First-principles data

[r2SCAN+rVV10] Ir2AsO5 [P-1, No. 2]: ΔEf = -0.93 eV atom⁻¹
[r2SCAN+rVV10] cobalt zirconium selenide Co2ZrSe3 [P21/m, No. 11]: ΔEf = -0.69 eV atom⁻¹
[DFT-r2SCAN] V2RuRhAs2 [P-4m2]: ΔEf = -0.47 eV atom⁻¹
[r2SCAN+rVV10] beryllium tin sulfide Be4SnS4 [Imm2, No. 44]: ΔEf = -0.97 eV atom⁻¹
[r2SCAN+U] Fe7Co3LiGeO16 [R3m, No. 160]: ΔEf = -1.64 eV atom⁻¹
[DFT-r2SCAN] CsLaAu4 intermetallic [P4/nbm, No. 125]: ΔEf = -0.43 eV atom⁻¹
[r2SCAN+U] erbium nickel scandium oxide ErNi2ScO5 [P-1, No. 2]: ΔEf = -2.74 eV atom⁻¹
[r2SCAN+rVV10] Mg3O2S [C2/m, No. 12]: ΔEf = -2.51 eV atom⁻¹
[DFT-r2SCAN] lithium calcium ruthenium oxide LiCa3RuO6 [R-3c, No. 167]: ΔEf = -2.52 eV atom⁻¹
[r2SCAN+rVV10] bismuth iridium oxide Bi2IrO7 [C2/m, No. 12]: ΔEf = -0.99 eV atom⁻¹
[DFT-r2SCAN] sodium mercury arsenide NaHgAs [P4/nmm, No. 129]: ΔEf = -0.25 eV atom⁻¹
[DFT-r2SCAN] zirconium molybdenum oxide ZrMo2O5 [C2, No. 5]: ΔEf = -2.45 eV atom⁻¹